Simulation summary

Zr3SnO8 [P-1] by r²SCAN -> calculated density 6.08 g cm⁻³, energy relative to the most stable decomposition products 41 meV atom⁻¹, cohesive energy per atom 6.82 eV/atom
lead diselenide [P-3m1] by r2SCAN+rVV10 -> calculated density 7.77 g cm⁻³, energy relative to the most stable decomposition products 286 meV atom⁻¹, cohesive energy per atom 2.98 eV/atom, DOS at EF 0.61 per eV per atom
Ga3SiCN3 [Pmn21] by r2SCAN+rVV10 -> calculated density 5.48 g cm⁻³, energy relative to the most stable decomposition products 67 meV atom⁻¹, cohesive energy per atom 5.11 eV/atom
K2NaFeO3 (potassium sodium iron oxide) [C2/m] by r²SCAN -> calculated density 3.02 g cm⁻³, energy relative to the most stable decomposition products 38 meV atom⁻¹, cohesive energy per atom 3.91 eV/atom
SrCaYBiO6 [P-1] by r²SCAN -> calculated density 6.04 g cm⁻³, energy relative to the most stable decomposition products 3 meV atom⁻¹, cohesive energy per atom 5.40 eV/atom
Mn-Co compound Mn3Co2 [P4132] by r²SCAN -> calculated density 7.25 g cm⁻³, energy relative to the most stable decomposition products 178 meV atom⁻¹, cohesive energy per atom 3.86 eV/atom, DOS at EF 0.56 per eV per atom
Ca-Sc-Cu compound CaSc2Cu9 [R-3m] by r²SCAN -> calculated density 6.62 g cm⁻³, energy relative to the most stable decomposition products 22 meV atom⁻¹, cohesive energy per atom 3.93 eV/atom, DOS at EF 0.65 per eV per atom
Sc5Sb3 (scandium antimonide) [P63/mcm] by r²SCAN -> calculated density 5.35 g cm⁻³, energy relative to the most stable decomposition products 10 meV atom⁻¹, cohesive energy per atom 4.43 eV/atom, DOS at EF 0.61 per eV per atom
ZrNi4Ge2 (zirconium nickel germanide) [P42/mnm] by r²SCAN -> calculated density 8.49 g cm⁻³, energy relative to the most stable decomposition products 31 meV atom⁻¹, cohesive energy per atom 5.05 eV/atom, DOS at EF 0.74 per eV per atom
BiIn24As7O56 [C2] by r²SCAN -> calculated density 7.17 g cm⁻³, energy relative to the most stable decomposition products 40 meV atom⁻¹, cohesive energy per atom 4.35 eV/atom
NiAs-type RhBi by r2SCAN+rVV10 -> calculated density 12.49 g cm⁻³, energy relative to the most stable decomposition products -27 meV atom⁻¹, cohesive energy per atom 4.39 eV/atom, DOS at EF 0.57 per eV per atom; vs measured: density 12.5 g/cm³ (powder, 293 K, annealed at 250 C, immersion in CCl4)
CaY2Te4 (calcium yttrium telluride) [P2/m] by r²SCAN -> calculated density 4.95 g cm⁻³, energy relative to the most stable decomposition products 11 meV atom⁻¹, cohesive energy per atom 4.52 eV/atom